Calculations on MgP2 (Cmce) (at 300 kelvin) with DFT (r2SCAN) yield a cubic forces at classical thermal displacements percent of harmonic of 18, a four phonon percent of heat carrying phonons scattering of 9 and a tunnelling percent of conductivity of 11. Calculations on Mg2SnO4 (P4122) (at 600 K) with DFT (r2SCAN) yield a cubic forces at classical thermal displacements percent of harmonic of 21, a four phonon percent of heat carrying phonons scattering of 5 and a tunnelling percent of conductivity of 9.